- PtCoB2 [P21/m]: DFT (PBE) volume 9 Å³/atom
- Fe2EuPAs [I4mm]: SevenNet-0 (machine-learned potential) (remark: without LO-TO splitting) highest zone-center phonon 377 cm-1